- one Ne atom on free-standing graphene with a 21.8° tilt boundary of pentagons and heptagons, at the transition state for permeation: r2SCAN+rVV10 guest harmonic frequency ω (highest mode, sheet held rigid) 919 cm⁻¹, harmonic wavenumber ν̃ of the 2nd highest guest mode (rigid membrane) 825 cm⁻¹, magnitude of the imaginary frequency along the path for a fixed sheet 513 cm⁻¹
- amorphous 1:1:4 indium-gallium-zinc oxide, Zn atom (neighbours O at 1.94, 1.96 and 1.98 Å; H at 1.79 Å; nearest metal Zn at 2.81 Å; 1.79 Å from the defect) at interstitial H (charge 0; as H on metal; nearest metals Zn at 1.8 Å, Zn at 1.8 Å, Ga at 3.1 Å, In at 3.1 Å and Zn at 3.2 Å): r2SCAN meta-GGA (remark: a learned potential made the glass; the structure isn't a minimum in HSE06; this form is never the stable one in HSE06) N$_{s}$↑ − N$_{s}$↓ in the atom's PAW sphere -0.007 electrons, n$_{p}$↑ − n$_{p}$↓ within the atomic PAW sphere 0.008 electrons, atomic d spin population ρ$_{d}$ within the PAW radius 0.041 electrons
- pristine W(110), reaction HfCp(NMe2)3 → C11H22HfN3* + H* (by C-H scission; HfCp(NMe2)3 = (cyclopentadienyl)tris(dimethylamido)hafnium) at a full inhibitor layer of 3-hexyne (bound by hexyne → C6H9* + ½ H2; 3.4 per nm²), 1.48 nm² of surface per supercell: r2SCAN+rVV10 transition-state Bader charge of the reacting W atom 0.13 e, transition-state Bader charge of the reacting C atom 0.41 e, transition-state Bader charge of the reacting H atom -0.33 e
- gas-phase reaction Zr(NMe2)4 + H2O → Zr(NMe2)3(OH) + HNMe2: CCSD(T)//PBE0-D3(BJ) (remark: not checked against measurements; the reactants first form a complex; the barrier from the reactants' complex may be much higher) single-step enthalpy barrier at 298 K from separated reactants -29.3 kJ mol⁻¹
- hydroxyl-terminated α-Al$_{2}$O$_{3}$(0001) at a bridging OH coverage of 15.3 nm⁻², B atom (bonded to 3 Br, and to O of the surface) of intact adsorbed BBr3, coverage = 0.73/nm2: PBEsol ΔSCF on r2SCAN+rVV10 geometries (remark: its lab check passed, but had no case like this; a bond of the surface opens) B 1s XPS binding energy referred to the vacuum level of the surface before adsorption and calibrated to a single measured peak 197.01 eV
- β-Ga$_{2}$O$_{3}$ (space group C2/m), As-on-O substitution, threefold-coordinated O site with two tetrahedral Ga neighbors, -1 charge state, As displaced off-site, free-carrier scattering neglected, defect concentration 1×10²⁰ cm⁻³: r2SCAN + T-matrix and Boltzmann transport (remark: this method missed its lab check on dopants that give free carriers; the defect's scattering is probably a little low) average inverse phonon lifetime due to defects at 1.5 THz 10 ns⁻¹, average inverse phonon lifetime due to defects at 2 THz 79 ns⁻¹, average inverse phonon lifetime due to defects at 3 THz 120 ns⁻¹, average inverse phonon lifetime due to defects at 4 THz 130 ns⁻¹, average inverse phonon lifetime due to defects at 6 THz 110 ns⁻¹
- amorphous SiO$_{2}$ with 4.1 OH/nm², reaction O-H* + Hf(NMe2)4 → O-Hf(NMe2)3* + HNMe2 (Hf(NMe2)4 = tetrakis(dimethylamido)hafnium) at a full inhibitor layer of butylphosphonic acid (bound by BuPO3H2 + OH* → PC4H10O3* + H2O; 3.4 per nm²), 1.45 nm² of surface per supercell: HSE06-D3(BJ)//r2SCAN+rVV10 (remark: not checked against measurements; from a constrained structure, not a true saddle; one patch of a glass that a learned potential made; the slab has a lower form) saddle-point energy relative to the isolated reactants 4.17 eV, activation energy from the adsorbed state 4.99 eV
- Ir (space group Fm-3m), jump of one solute Ta atom into a neighboring Ir vacancy, 2.72 Å jump with fractional vector 0, 0.5, 0.5: RPBE + a wind-force scattering model (remark: the same calculation in r2SCAN missed its lab check; its sign is often wrong in transition metals) wind effective charge–resistivity product K for current along the hop direction (negative if the atom is pushed with the electrons) 123 uOhm cm